Computed values

Task: estimate the PET-OMat-S (machine-learned potential) result for Cd$_\text{Zn}^{0}$ (site 2 of 3) in cadmium zinc telluride (CdZn$_3$Te$_4$) (P1, #1) (32-site supercell, all Δμ = 0 relative to the elemental phases).
Answer: E$_{form}$ 0.03 eV

Task: estimate the HSE06 result for a neutral Co vacancy (9-fold site) in NbCo2Te3 (P21/m) (24-atom cell, from the pure elements) (remark: doubtful: it includes the strain energy of another functional's geometry).
Answer: E$_{form}$ 0.38 eV

Q: What does r²SCAN+SOC give for V$_\text{Zn}^{0}$ in Ba$_3$Mg$_4$Zn$_4$ intermetallic (I$\bar{4}$2m, #121) (33-site supercell, all Δμ = 0 relative to the elemental phases) (remark: doubtful: it includes the strain energy of another functional's geometry)?
A: The E$_{form}$ is 0.41 eV.

Task: estimate the LDA result for V$_\text{Se}^{0}$ in NbSnS$_2$Se$_2$ (P$\bar{3}$m1, #164) (24-site supercell, all Δμ = 0 relative to the elemental phases) (remark: doubtful: it includes the strain energy of another functional's geometry).
Answer: E$_{form}$ 2.50 eV

Q: What does PET-OMat-S (machine-learned potential) give for V$_\text{Mg}^{0}$ (6-fold site) in MgZn2-type BaMg$_2$ (in the barium-rich limit, using a cell of 36 atoms)?
A: The E$_{form}$ is 0.54 eV.

Q: What does r2SCAN give for V$_\text{Y}^{0}$ in Y$_2$IrGa intermetallic (P4/mmm, #123) (32-site supercell, all Δμ = 0 relative to the elemental phases)?
A: The E$_{form}$ is 2.68 eV.

Q: What does PBEsol give for H$_\text{i}^{0}$ in barium tantalum ruthenium oxide (Ba$_2$TaRuO$_6$) (P4/mmm, #123) (30-site supercell, all Δμ = 0 relative to the elemental phases)?
A: The E$_{form}$ is 0.83 eV.

Task: estimate the HSE06 result for a neutral Ti vacancy in TiAuIn2 (P4/mmm) (32-atom cell, from the pure elements) (remark: doubtful: it includes the strain energy of another functional's geometry).
Answer: E$_{form}$ 0.78 eV